Simulation summary

According to r2SCAN meta-GGA, FeCoAl₂ (P2/m, monoclinic) has a calculated energy gap of 0.00 eV.